First-principles data

Within GGA-PBEsol, Ni₂Ge₂TeSe (P2₁) (cell parameters taken from Pt₂Ge₂TeSe) is found to have a calculated band gap of 0.00 eV. Within r²SCAN, ZrCaLi₂As₄ (P4mm) (+1.5% equibiaxial strain in (110), other strain components zero) is found to have a calculated band gap of 0.00 eV.